Compound	Space group	Case	Functional	Remark	Minimum He-Al distance [Å]	Minimum He-Co distance [Å]	Distance from He to the nearest ideal Al lattice site [Å]	Jump length of He [Å]
CoAl	Pm-3m, cubic	migration of the He interstitial, highest-energy TS for 3D migration, He coordination: 1 Al + 1 Co	r2SCAN	run without spin, though r2SCAN would give the crystal moments	1.58	1.59	1.20	1.99